Computed values

near-interface V_N–O defect in the HfO$_2$/GaN(0001) stack, depth 1.5 Å in the GaN, Ga-polar (0001) face against HfO$_2$, interface 1 | HISS (remark: one site in one model; its depth differs with its charge; not checked against measurements) | binding energy (positive if bound) relative to a free O atom (charge -1 before and after): 7.43 eV